First-principles data

- TbCuO2 (R-3m): r²SCAN K0 130 GPa
- Mo2N (I41/amd), (101) surface: r²SCAN+rVV10 surface formation energy 2.69 J/m2